* (001)-oriented orthorhombic magnesium orthogermanate surface in Fddd, 10.8 Å thin film: vdW-DF2 (remark: doubtful: it includes the strain energy of another functional's geometry) surface energy per unit area 1.1 J/m²
* orthorhombic W3SeS in Cmcm: HISS electronic density of states near the Fermi level (within about 0.4 eV) 0.568 states/eV per atom